{"formula": "NaTlIn₂ICl₃", "sg": "Pm, no. 6", "xc": "GGA-PBEsol", "ΔE_f [eV/atom]": -1.01}
{"formula": "BaIrSn", "sg": "P4/nmm, no. 129", "xc": "SCAN", "remark": "doubtful: it includes the strain energy of another functional's geometry", "ΔE_f [eV/atom]": -0.48}
{"formula": "La₂AgSi", "sg": "Fm3̄m, no. 225", "xc": "SG4", "ΔE_f [eV/atom]": -0.45}
{"formula": "Sr₂Cu₂SiGe₅", "sg": "Amm2, no. 38", "xc": "MACE-MPA-0 (machine-learned potential)", "ΔE_f [eV/atom]": -0.32}
{"formula": "Sc₄AsSe₃", "sg": "Cmmm, no. 65", "xc": "r²SCAN", "ΔE_f [eV/atom]": -1.80}
{"formula": "ordered In₀.₆Ga₀.₄P", "sg": "C2, no. 5", "xc": "SevenNet-l3i5 (machine-learned potential)", "ΔE_f [eV/atom]": -0.30}
{"formula": "Sc₃Ge₄", "sg": "Cmcm, no. 63", "xc": "MS-B86bl", "remark": "doubtful: it includes the strain energy of another functional's geometry", "ΔE_f [eV/atom]": -0.75}
{"formula": "Pb₅Sn₂Se₂Te₅", "sg": "R3m, no. 160", "xc": "SevenNet-l3i5 (machine-learned potential)", "ΔE_f [eV/atom]": -0.42}